Within DFT (r2SCAN), CaCu5-type Ni5La is found to have a calculated band gap of 0.0 eV. Experimentally, it has a band gap of 0 eV (Haucke compound, a metal, no gap).
Within DFT (r2SCAN), HfNbP [Pnma] (no spin) is found to have a calculated band gap of 0.0 eV.
Within DFT (r2SCAN), orthorhombic CaRb2O2 [No. 72] is found to have a calculated band gap of 2.7 eV.
tetragonal RuV2 [No. 139] was studied in DFT (r2SCAN), where its calculated band gap equals 0.0 eV.
tetragonal InCsO2 [No. 122] was studied in GW (G0W0@r2SCAN), where its calculated band gap equals 3.9 eV.
BeThB2O6 [P21] was studied in hybrid DFT (HSE06), where its calculated band gap equals 6.4 eV.
orthorhombic BeSb2 [No. 20] was studied in hybrid DFT (HSE06), where its calculated band gap equals 1.1 eV.
Within GW (G0W0@r2SCAN), trigonal CdAgYP2 [No. 156] (start: r²SCAN) is found to have a calculated band gap of 1.2 eV.
rhombohedral SnCsBr3 [No. 167] was studied in r2SCAN+rVV10, where its calculated band gap equals 0.7 eV.
Within hybrid DFT (HSE06), hexagonal SrLi4Sb2 [No. 194] is found to have a calculated band gap of 1.1 eV.
Within an optimally tuned hybrid with spin-orbit coupling, monoclinic TlRb2H3S3 [No. 8] is found to have a calculated band gap of 3.5 eV.
Within DFT (r2SCAN), monoclinic Na2H2O [No. 8] is found to have a calculated band gap of 4.2 eV.
Within evGW0, orthorhombic SCl2Br2 [No. 59] is found to have a calculated band gap of 2.7 eV.
Within hybrid DFT (HSE06), hexagonal AlNaGeO4 [No. 173] is found to have a calculated band gap of 5.7 eV.
rhombohedral Hg3SiF6 [No. 148] was studied in hybrid DFT (HSE06), where its calculated band gap equals 2.9 eV.
ThBiAs [P4/nmm] was studied in DFT (r2SCAN), where its calculated band gap equals 0.0 eV.